At the TPSS level, orthorhombic CaMgRh₂N₂ (#69) (remark: doubtful: it includes the strain energy of another functional's geometry) shows an energy of mixing from CaRhN and MgRhN in the P42/mmc structure of 10.23 meV/atom.
According to r²SCAN+rVV10, BaIr2Ru (R3m) has a formation energy of 0.11 eV per atom.
At the PBEsol level, tetragonal Li₂HfZnIn₂ (#107) shows a longitudinal speed of sound in a polycrystal of 3.740 km/s, a transverse speed of sound in a polycrystal of 2.237 km/s and an elastic Debye temperature of 283.8 K.
At the HSE06 level, monoclinic K₂NaGaI₄ (#10) shows a volume of 40.5 Å³ per atom.